Calculated properties

t-Hf0.5Zr0.5O2 (101) slab in vacuum (P42/nmc, 6 cation layers), indexed on a 3.6 × 3.6 × 5.2 Å cell, Hf and Zr in alternate planes, bare, doped with 1 Ge for Hf per 45 Å² cell, dopants in the middle layers by r2SCAN+rVV10 (remark: not checked against measurements) -> mean CN_eff(Ge) 4.0, average Ge–ligand distance in the first coordination shell 1.805 angstrom, mean Ge Bader charge 2.46 e, average change in bond vectors far from the dopants 0.10 angstrom